adsorbed-state dissociation Rh(CH3CH(CH2)CH3)* → Rh* + CH3CH(CH2)CH3* on RhAl(110) terminated by both Al and Rh by harmonic transition-state theory on RPBE//rev-vdW-DF2 -> lg(k_fwd/s⁻¹) at 200 °C 1.0, lg(k_fwd/s⁻¹) at 300 °C 3.0, lg(k_fwd/s⁻¹) at 400 °C 4.4, log10 k_b (s⁻¹ per site, unit coverages) at 300 °C 7.8
CH3CH2OH* dissociation to CH3CH2O* + H* on Cl/Rh(111) with 6.0 Cl atoms/nm², slab area 1.01 × 10⁻¹⁴ cm² per cell by harmonic transition-state theory on r2SCAN+rVV10//rev-vdW-DF2 (remark: the same calculation in rev-vdW-DF2 missed its lab check on clean surfaces' barriers; the slab's lower magnetic state isn't used) -> lg(k_fwd/s⁻¹) at 200 °C 2.5, lg(k_fwd/s⁻¹) at 300 °C 4.3, lg(k_fwd/s⁻¹) at 400 °C 5.6, log10 k_b (s⁻¹ per site, unit coverages) at 300 °C 7.2
the reaction CH2C* → CH2* + C* on Si-terminated MnP-type RhSi(011) (axes b < a < c) by harmonic transition-state theory on rev-vdW-DF2 (remark: this method missed its lab check on barriers) -> lg(k_fwd/s⁻¹) at 200 °C -8.3, lg(k_fwd/s⁻¹) at 300 °C -4.5, lg(k_fwd/s⁻¹) at 400 °C -1.8, log10 k_b (s⁻¹ per site, unit coverages) at 300 °C 3.9
the reaction PFO* → PF* + O* on Ru(0001) by harmonic transition-state theory on r2SCAN+rVV10//rev-vdW-DF2 (remark: the same calculation in rev-vdW-DF2 missed its lab check on barriers) -> lg(k_fwd/s⁻¹) at 200 °C 1.7, lg(k_fwd/s⁻¹) at 300 °C 3.7, lg(k_fwd/s⁻¹) at 400 °C 5.1, log10 k_b (s⁻¹ per site, unit coverages) at 300 °C -2.8
SiH3OH* → SiH2OH* + H* on Mo(111) by harmonic transition-state theory on RPBE//rev-vdW-DF2 (remark: it probably has a faster way to split) -> lg(k_fwd/s⁻¹) at 200 °C 12.8, lg(k_fwd/s⁻¹) at 300 °C 12.8, lg(k_fwd/s⁻¹) at 400 °C 12.9, log10 k_b (s⁻¹ per site, unit coverages) at 300 °C 1.0, common logarithm of the reaction probability per molecule striking the surface from the gas at 300 °C 0.0
MoNCl* + H* → MoN* + HCl* on the Mo/N-terminated β-Mo2N(001) surface by harmonic transition-state theory on RPBE//rev-vdW-DF2 (remark: probably too high; only an estimate, as no saddle converged) -> common logarithm of the rate constant of the forward reaction in s⁻¹ per site, at 200 °C and unit coverages -33.5, common logarithm of the rate constant of the forward reaction in s⁻¹ per site, at 300 °C and unit coverages -25.2, common logarithm of the rate constant of the forward reaction in s⁻¹ per site, at 400 °C and unit coverages -19.3, log10 k_b (s⁻¹ per site, unit coverages) at 300 °C -2.9
splitting of surface-bound IrO(Me-amd) into IrO and Me-amd adsorbates on the (111) face of iridium, Me-amd: N,N'-dimethylacetamidinate by harmonic transition-state theory on optB88-vdW//rev-vdW-DF2 (remark: the same calculation in rev-vdW-DF2 missed its lab check on barriers) -> lg(k_fwd/s⁻¹) at 200 °C 11.7, lg(k_fwd/s⁻¹) at 300 °C 11.9, lg(k_fwd/s⁻¹) at 400 °C 12.0, log10 k_b (s⁻¹ per site, unit coverages) at 300 °C 7.4
IrI* dissociation into Ir* + I* over Si-terminated IrSi(011) (axis order b < a < c) by harmonic transition-state theory on rev-vdW-DF2 (remark: this method missed its lab check on barriers) -> lg(k_fwd/s⁻¹) at 200 °C 6.5, lg(k_fwd/s⁻¹) at 300 °C 7.5, lg(k_fwd/s⁻¹) at 400 °C 8.2, log10 k_b (s⁻¹ per site, unit coverages) at 300 °C 12.5
decomposition of adsorbed Ti(NH)Br4 to adsorbed TiBr4 and adsorbed NH on N/Ti-terminated TiN(100) by harmonic transition-state theory on RPBE//rev-vdW-DF2 -> lg(k_fwd/s⁻¹) at 200 °C -10.5, lg(k_fwd/s⁻¹) at 300 °C -6.4, lg(k_fwd/s⁻¹) at 400 °C -3.6, log10 k_b (s⁻¹ per site, unit coverages) at 300 °C -3.6
the reaction CH3O* → HCHO* + H* on Si-terminated HfSi(210) (axes b < c < a) by harmonic transition-state theory on optB88-vdW//rev-vdW-DF2 (remark: the same calculation in rev-vdW-DF2 missed its lab check on barriers) -> lg(k_fwd/s⁻¹) at 200 °C -2.4, lg(k_fwd/s⁻¹) at 300 °C 0.0, lg(k_fwd/s⁻¹) at 400 °C 1.8, log10 k_b (s⁻¹ per site, unit coverages) at 300 °C 6.2
CH3CH2CH2CH3* → CH3CH2CH2CH2* + H* on Co(0001) by harmonic transition-state theory on rev-vdW-DF2 (remark: this method missed its lab check on barriers) -> lg(k_fwd/s⁻¹) at 200 °C 4.3, lg(k_fwd/s⁻¹) at 300 °C 5.7, lg(k_fwd/s⁻¹) at 400 °C 6.6, log10 k_b (s⁻¹ per site, unit coverages) at 300 °C 5.6, common logarithm of the reaction probability per molecule striking the surface from the gas at 300 °C -6.2
reaction cyclo[CH2CH2CH2CHCH]* → cyclo[CH2CH2CHCHCH]* + H* on Mo/Si-terminated tetragonal MoSi2(110) by harmonic transition-state theory on optB88-vdW//rev-vdW-DF2 (remark: the same calculation in rev-vdW-DF2 missed its lab check on barriers) -> lg(k_fwd/s⁻¹) at 200 °C 6.7, lg(k_fwd/s⁻¹) at 300 °C 7.8, lg(k_fwd/s⁻¹) at 400 °C 8.6, log10 k_b (s⁻¹ per site, unit coverages) at 300 °C 8.0, common logarithm of the reaction probability per molecule striking the surface from the gas at 300 °C -0.8
decomposition of adsorbed CH2CH to adsorbed CH2 and adsorbed CH on Al/Sc-terminated Al3Sc(111) by harmonic transition-state theory on RPBE//rev-vdW-DF2 -> lg(k_fwd/s⁻¹) at 200 °C 3.2, lg(k_fwd/s⁻¹) at 300 °C 5.0, lg(k_fwd/s⁻¹) at 400 °C 6.2, log10 k_b (s⁻¹ per site, unit coverages) at 300 °C 2.6
dissociation of adsorbed Ni(PF3) into adsorbed Ni and adsorbed PF3 on the Si-terminated NiSi2(111) surface by harmonic transition-state theory on r2SCAN+rVV10//rev-vdW-DF2 (remark: the same calculation in rev-vdW-DF2 missed its lab check on barriers) -> lg(k_fwd/s⁻¹) at 200 °C -1.2, lg(k_fwd/s⁻¹) at 300 °C 1.4, lg(k_fwd/s⁻¹) at 400 °C 3.3, log10 k_b (s⁻¹ per site, unit coverages) at 300 °C 11.7
the reaction CH3CH2CH2* → CH3CHCH2* + H* on Si-terminated C54-TiSi2(111) by harmonic transition-state theory on rev-vdW-DF2 (remark: this method missed its lab check on barriers) -> lg(k_fwd/s⁻¹) at 200 °C 0.8, lg(k_fwd/s⁻¹) at 300 °C 2.9, lg(k_fwd/s⁻¹) at 400 °C 4.5, log10 k_b (s⁻¹ per site, unit coverages) at 300 °C 6.4
CNH(a) → CN(a) + H(a) on IrAl(110)-Al/Ir by harmonic transition-state theory on RPBE//rev-vdW-DF2 -> lg(k_fwd/s⁻¹) at 200 °C 1.9, lg(k_fwd/s⁻¹) at 300 °C 3.7, lg(k_fwd/s⁻¹) at 400 °C 4.9, log10 k_b (s⁻¹ per site, unit coverages) at 300 °C 5.0
CH3CHCH(a) → CH3CCH(a) + H(a) on NiSi(111)-Ni/Si by harmonic transition-state theory on optB88-vdW//rev-vdW-DF2 (remark: the same calculation in rev-vdW-DF2 missed its lab check on barriers) -> lg(k_fwd/s⁻¹) at 200 °C -0.2, lg(k_fwd/s⁻¹) at 300 °C 2.1, lg(k_fwd/s⁻¹) at 400 °C 3.8, log10 k_b (s⁻¹ per site, unit coverages) at 300 °C 1.9
*SiFCH3 → *SiCH3 + *F on CoSi2(111) (Si-terminated) by harmonic transition-state theory on r2SCAN+rVV10//rev-vdW-DF2 (remark: the same calculation in rev-vdW-DF2 missed its lab check on barriers) -> lg(k_fwd/s⁻¹) at 200 °C 3.7, lg(k_fwd/s⁻¹) at 300 °C 5.3, lg(k_fwd/s⁻¹) at 400 °C 6.4, log10 k_b (s⁻¹ per site, unit coverages) at 300 °C 4.9
the reaction cyclo[CH(SiH)CHCHCHCH]* → cyclo[CH(Si)CHCHCHCH]* + H* on Si-terminated PtSi(011) (axes b < a < c) by harmonic transition-state theory on optB88-vdW//rev-vdW-DF2 (remark: the same calculation in rev-vdW-DF2 missed its lab check on barriers) -> lg(k_fwd/s⁻¹) at 200 °C 7.3, lg(k_fwd/s⁻¹) at 300 °C 8.4, lg(k_fwd/s⁻¹) at 400 °C 9.1, log10 k_b (s⁻¹ per site, unit coverages) at 300 °C 6.9
the reaction CHNH2* → CNH2* + H* on Al-terminated γ-TiAl(110) by harmonic transition-state theory on optB88-vdW//rev-vdW-DF2 (remark: the same calculation in rev-vdW-DF2 missed its lab check on barriers) -> lg(k_fwd/s⁻¹) at 200 °C 10.9, lg(k_fwd/s⁻¹) at 300 °C 11.4, lg(k_fwd/s⁻¹) at 400 °C 11.7, log10 k_b (s⁻¹ per site, unit coverages) at 300 °C 4.7
reaction Ni(tmeda)Cl2* → Ni(CH3N(CH3)CH2CHN(CH3)CH3)Cl2* + H* on Al/Ni-terminated NiAl(110), tmeda: tetramethylethylenediamine by harmonic transition-state theory on rev-vdW-DF2 (remark: this method missed its lab check on barriers) -> lg(k_fwd/s⁻¹) at 200 °C -7.6, lg(k_fwd/s⁻¹) at 300 °C -3.9, lg(k_fwd/s⁻¹) at 400 °C -1.3, log10 k_b (s⁻¹ per site, unit coverages) at 300 °C -9.1, common logarithm of the reaction probability per molecule striking the surface from the gas at 300 °C -6.8
Al(CH3)Cl2(a) → AlCl2(a) + CH3(a) on the tungsten (110) surface by harmonic transition-state theory on rev-vdW-DF2 (remark: this method missed its lab check on barriers; no saddle, as the path falls straight to the products) -> lg(k_fwd/s⁻¹) at 200 °C 9.1, lg(k_fwd/s⁻¹) at 300 °C 9.6, lg(k_fwd/s⁻¹) at 400 °C 9.9, common logarithm of the reaction probability per molecule striking the surface from the gas at 300 °C 0.0
reaction Cu(cyclo[CH2CH2CHCHCH2CHCHCH])(hfac)* → Cu(hfac)* + cyclo[CH2CH2CHCHCH2CHCHCH]* on Al-terminated θ-CuAl2(001), hfac: hexafluoroacetylacetonate by harmonic transition-state theory on rev-vdW-DF2 (remark: this method missed its lab check on barriers; a pose with a barely broken bond is lower; the saddle has no imaginary mode on a rigid slab; further bonds break past the saddle) -> lg(k_fwd/s⁻¹) at 200 °C 0.6, lg(k_fwd/s⁻¹) at 300 °C 2.8, lg(k_fwd/s⁻¹) at 400 °C 4.4
the reaction SiOCH(CH2N(CH3)2)(CH3)* → dmap* + Si* on Cu(111), dmap: 1-dimethylamino-2-propoxide by harmonic transition-state theory on rev-vdW-DF2 (remark: this method missed its lab check on barriers) -> lg(k_fwd/s⁻¹) at 200 °C 0.7, lg(k_fwd/s⁻¹) at 300 °C 2.8, lg(k_fwd/s⁻¹) at 400 °C 4.3, log10 k_b (s⁻¹ per site, unit coverages) at 300 °C 9.5